At the r2SCAN, of the electrons alone, at long wavelengths level, CaLu2O4 (Pnma) shows a refractive index of 2.001 and a birefringence of 0.061.
According to r2SCAN, of the electrons alone, at long wavelengths, NaTlSe (sodium thallium selenide) (P4/nmm, No. 129) has a refractive index of 2.722 and a birefringence of 0.139.
According to r2SCAN, of the electrons alone, at long wavelengths, Ca₂BaPN (Cc, No. 9) has a refractive index of 2.623 and a birefringence of 0.092.
According to r2SCAN, of the electrons alone, at long wavelengths, W₂NaO₆F (Cc, No. 9) has a refractive index of 2.169 and a birefringence of 0.077.
According to r2SCAN, of the electrons alone, at long wavelengths, B-V₂O₅ has a refractive index of 2.818 and a birefringence of 0.844. When V2O5 (Pmmn) is measured, the refractive index is 2.42.
At the r2SCAN, of the electrons alone, at long wavelengths level, Au3N (Pm-3m) shows a refractive index of 3.230 and a birefringence of 0.000.
At the r2SCAN, of the electrons alone, at long wavelengths level, ordered Na₀.₅Li₀.₅B₆C (Pm, No. 6) shows a refractive index of 2.644 and a birefringence of 0.448.
At the r2SCAN, of the electrons alone, at long wavelengths level, corundum-type In₂O₃ (R3̄c, No. 167) shows a refractive index of 2.120 and a birefringence of 0.053. Experimentally, In2O3 (Ia-3) has a refractive index of 2.043 (single crystal, at 800 nm).
According to r2SCAN, of the electrons alone, at long wavelengths, tau-ZrH₂P₂O₈ has a refractive index of 1.615 and a birefringence of 0.048.
At the r2SCAN, of the electrons alone, at long wavelengths level, GaF3 (R-3c) shows a refractive index of 1.492 and a birefringence of 0.009. Experiment gives it a refractive index of 1.457 (at 589 nm, only one index listed).
At the r2SCAN, of the electrons alone, at long wavelengths level, Li2CdF4 (C2/m) shows a refractive index of 1.423 and a birefringence of 0.068.
According to r2SCAN, of the electrons alone, at long wavelengths, Ba₂AlTaO₆ (barium aluminum tantalum oxide) (Fm3̄m, No. 225) has a refractive index of 2.077 and a birefringence of 0.000.
According to r2SCAN, of the electrons alone, at long wavelengths, Ho2MgTiO6 (P21) has a refractive index of 2.153 and a birefringence of 0.072.
At the r2SCAN, of the electrons alone, at long wavelengths level, LiNbWO₆ (lithium niobium tungsten oxide) (R3, No. 146) shows a refractive index of 2.265 and a birefringence of 0.067.
At the r2SCAN, of the electrons alone, at long wavelengths level, La₂W₃O₁₂ (lanthanum tungsten oxide) (Pbcn, No. 60) shows a refractive index of 1.612 and a birefringence of 0.019.
According to r2SCAN, of the electrons alone, at long wavelengths, BaTeO3 (R3m) has a refractive index of 2.183 and a birefringence of 0.148.